Computed values

Al3 As3 Ga2 P2 [R3m]
functional: DFT (PBEsol)
m<sub>e</sub>*: 0.33 m_e

WMoS2Se2 [Cm], -1.5% biaxial strain in the (100) plane
functional: GFN1-xTB (tight binding)
remark: doubtful: it relaxed to a cell whose proportions differ from the given one's by over 8%
m<sub>e</sub>*: 1.04 m_e

potassium bismuth hafnium oxide KBiHf<sub>2</sub>O<sub>6</sub> [P4/mmm]
functional: r2SCAN meta-GGA
m<sub>e</sub>*: 0.47 m_e

HgZnS2 [P63mc]
functional: GLLB-SC
m<sub>e</sub>*: 0.11 m_e

indium gallium selenide InGa<sub>3</sub>Se<sub>4</sub> [P3m1]
functional: PBE+D3(BJ)
m<sub>e</sub>*: 0.09 m_e

hafnium oxide [Pca2<sub>1</sub>], [100], [010] shear strain component = +4.5%
functional: LAK
m<sub>e</sub>*: 1.93 m_e

hafnium tungsten oxide HfWO<sub>5</sub> [Pmm2]
functional: DFT (PBE)
m<sub>e</sub>*: 0.66 m_e

InGa2P3 [Cmc21], -1% uniaxial strain along [100]
functional: DFT (PBE)
m<sub>e</sub>*: 0.09 m_e